Relaxed structures from a DFT study of Au on Si's site next to Ga on Si's site in Si (Fd-3m)

They can include metastable forms, forms that only their symmetry keeps from distorting, and reference structures, such as a clean host or a free molecule. Many lattices were held, and may come from another functional. Learned potentials proposed many of the starting structures, and made any amorphous part.

A supercell with the defect (1 Au, 1 Ga and 214 Si atoms), relaxed in HSE06:
216
Lattice="16.3327 0 0 0 0 16.3327 0 -16.3327 0" pbc="T T T"
Si 0.678 -15.657 0.673
Si 6.122 -15.652 0.667
Si 11.574 -15.658 0.669
Si 3.405 -12.931 0.67
Si 8.849 -12.935 0.679
Si 14.291 -12.942 0.668
Si 0.681 -10.212 0.675
Si 6.125 -10.208 0.68
Si 11.567 -10.218 0.683
Si 3.399 -7.48 0.686
Si 8.843 -7.489 0.684
Si 14.284 -7.503 0.702
Si 0.676 -4.758 0.676
Si 6.117 -4.763 0.688
Si 11.559 -4.769 0.693
Si 3.397 -2.04 0.674
Si 8.838 -2.044 0.689
Si 14.289 -2.045 0.678
Si 4.771 -14.289 2.031
Si 10.216 -14.297 2.034
Si 15.654 -14.292 2.035
Si 2.047 -11.563 2.029
Si 7.49 -11.569 2.038
Si 12.934 -11.581 2.036
Si 15.653 -8.854 2.044
Si 4.765 -8.842 2.04
Si 10.208 -8.85 2.042
Si 2.04 -6.111 2.043
Si 7.482 -6.124 2.045
Si 12.927 -6.127 2.05
Si 4.757 -3.397 2.045
Si 10.197 -3.404 2.047
Si 15.652 -3.399 2.042
Si 2.042 -0.678 2.038
Si 7.484 -0.68 2.044
Si 12.931 -0.681 2.038
Si 8.861 -15.651 3.405
Si 14.296 -15.655 3.4
Si 3.411 -15.647 3.391
Si 0.685 -12.917 3.382
Si 6.13 -12.928 3.397
Si 11.572 -12.937 3.401
Si 3.405 -10.202 3.398
Si 8.848 -10.208 3.403
Si 14.288 -10.208 3.392
Si 0.679 -7.477 3.397
Si 6.121 -7.481 3.406
Si 11.565 -7.486 3.408
Si 8.838 -4.763 3.411
Si 14.289 -4.759 3.405
Si 3.393 -4.749 3.415
Si 0.68 -2.037 3.403
Si 6.123 -2.038 3.403
Si 11.563 -2.04 3.396
Si 2.055 -14.265 4.732
Si 15.664 -11.549 4.741
Si 7.497 -14.289 4.757
Si 12.941 -14.293 4.766
Si 4.772 -11.56 4.755
Si 10.213 -11.572 4.759
Si 12.93 -8.851 4.759
Si 2.047 -8.829 4.755
Si 7.488 -8.842 4.762
Si 4.762 -6.113 4.765
Si 10.204 -6.123 4.768
Si 15.649 -6.12 4.765
Si 2.031 -3.386 4.784
Si 7.481 -3.396 4.771
Si 12.916 -3.398 4.755
Si 4.767 -0.674 4.76
Si 10.228 -0.681 4.781
Si 15.659 -0.674 4.766
Si 0.702 -15.615 6.085
Si 6.136 -15.647 6.116
Si 3.414 -12.919 6.114
Si 8.857 -12.931 6.122
Si 14.292 -12.891 6.092
Si 0.686 -10.188 6.109
Si 6.13 -10.201 6.123
Si 11.566 -10.206 6.122
Si 3.401 -7.469 6.127
Si 8.842 -7.48 6.128
Si 14.287 -7.488 6.12
Si 0.662 -4.751 6.142
Si 11.569 -4.763 6.127
Si 6.112 -4.75 6.134
Si 3.395 -2.011 6.132
Si 8.854 -2.041 6.13
Si 14.28 -2.041 6.11
Si 11.605 -15.651 6.156
Si 15.701 -14.215 7.424
Si 4.795 -14.266 7.471
Si 10.218 -14.295 7.49
Si 7.499 -11.563 7.48
Si 12.935 -11.562 7.482
Si 2.064 -11.533 7.462
Si 10.2 -8.852 7.483
Si 4.772 -8.829 7.48
Si 15.654 -8.841 7.48
Si 2.034 -6.111 7.494
Si 7.485 -6.111 7.487
Si 12.909 -6.149 7.484
Si 4.743 -3.387 7.496
Si 10.222 -3.394 7.494
Si 15.563 -3.425 7.489
Si 7.489 -0.678 7.485
Si 12.998 -0.686 7.539
Si 2.057 -0.592 7.47
Si 8.855 -15.656 8.849
Si 3.442 -15.615 8.824
Si 14.395 -15.537 8.805
Si 0.705 -12.874 8.822
Si 6.146 -12.917 8.843
Si 11.583 -12.933 8.842
Si 3.418 -10.189 8.842
Si 8.852 -10.212 8.846
Si 14.292 -10.198 8.843
Si 0.68 -7.485 8.848
Si 6.13 -7.477 8.848
Si 11.551 -7.499 8.849
Ga 0.75 -2.094 8.778
Si 6.125 -2.037 8.847
Si 3.385 -4.751 8.866
Si 8.851 -4.759 8.851
Si 14.254 -4.802 8.854
Si 11.594 -2.048 8.871
Si 7.492 -14.292 10.205
Si 12.961 -14.295 10.214
Si 2.104 -14.213 10.159
Si 10.216 -11.575 10.21
Si 15.659 -11.552 10.201
Si 4.787 -11.548 10.197
Si 7.483 -8.853 10.207
Si 2.047 -8.842 10.206
Si 12.925 -8.848 10.208
Si 10.173 -6.158 10.211
Si 4.762 -6.12 10.211
Si 15.648 -6.135 10.212
Si 12.867 -3.494 10.229
Si 7.486 -3.399 10.209
Si 4.761 -0.674 10.201
Si 10.216 -0.686 10.21
Si 2.038 -3.425 10.297
Au 15.479 -0.673 10.383
Si 0.724 -15.535 11.464
Si 6.127 -15.655 11.564
Si 11.601 -15.681 11.567
Si 3.436 -12.89 11.568
Si 8.86 -12.943 11.568
Si 14.294 -12.906 11.566
Si 0.684 -10.198 11.569
Si 6.135 -10.208 11.571
Si 11.566 -10.208 11.571
Si 3.407 -7.488 11.574
Si 8.826 -7.503 11.577
Si 14.286 -7.492 11.574
Si 0.673 -4.802 11.606
Si 6.123 -4.759 11.572
Si 11.517 -4.821 11.585
Si 14.223 -2.239 11.635
Si 3.417 -2.041 11.58
Si 8.85 -2.045 11.572
Si 4.761 -14.292 12.918
Si 10.23 -14.308 12.92
Si 15.646 -14.295 12.899
Si 2.045 -11.562 12.925
Si 7.492 -11.581 12.926
Si 12.927 -11.562 12.933
Si 4.769 -8.851 12.931
Si 10.199 -8.855 12.933
Si 15.651 -8.848 12.935
Si 7.477 -6.126 12.933
Si 12.917 -6.146 12.942
Si 4.773 -3.397 12.944
Si 10.196 -3.416 12.939
Si 1.989 -0.686 12.862
Si 7.489 -0.681 12.929
Si 12.93 -0.744 12.93
Si 2.044 -6.149 12.951
Si 15.63 -3.494 12.992
Si 3.371 -15.651 14.255
Si 8.857 -15.658 14.286
Si 14.293 -15.681 14.259
Si 0.685 -12.933 14.277
Si 6.126 -12.937 14.288
Si 11.574 -12.938 14.286
Si 3.405 -10.206 14.294
Si 8.844 -10.218 14.293
Si 14.289 -10.207 14.294
Si 0.678 -7.5 14.309
Si 6.12 -7.485 14.295
Si 11.559 -7.501 14.301
Si 3.4 -4.762 14.291
Si 8.835 -4.768 14.3
Si 14.275 -4.821 14.343
Si 11.551 -2.057 14.308
Si 0.656 -2.047 14.266
Si 6.131 -2.04 14.298
Si 2.037 -14.294 15.642
Si 7.493 -14.296 15.644
Si 12.941 -14.308 15.63
Si 4.768 -11.572 15.646
Si 15.65 -11.575 15.643
Si 2.034 -3.394 15.638
Si 4.747 -0.681 15.632
Si 15.65 -0.686 15.643
Si 10.21 -11.578 15.65
Si 2.045 -8.852 15.66
Si 12.926 -8.855 15.661
Si 7.485 -8.85 15.651
Si 15.649 -6.157 15.686
Si 4.759 -6.123 15.656
Si 10.203 -6.128 15.657
Si 7.48 -3.404 15.664
Si 12.921 -3.416 15.664
Si 10.199 -0.69 15.661
